Crystal	Case	Method	Remark	E_vac − E_CBM [eV]
AlSe	2D sheet, -2% equibiaxial in-plane strain	HSE06@PBE	-	3.56
Ge₂SeTe	2D sheet	MS0	doubtful: the cell isn't fully relaxed	3.54
Ga₄TeSeS₂	2D sheet	MS2	doubtful	3.84
AgF	2D sheet, +1% equibiaxial in-plane strain	LAK	-	4.84